DFT results

Ti4MnCo3 (P4/mmm) was studied in PET-OMat-S (machine-learned potential), where its cell volume per atom equals 13.2 A^3/atom.
Within rVV10, a bromine substitutional on carbon in AgNCO (P2_1/m) (1 in 8) is found to have a net spin magnetization integrated over the cell of 1 μ_B and a maximum spin magnetic moment on a single atom of 0.248 μ_B.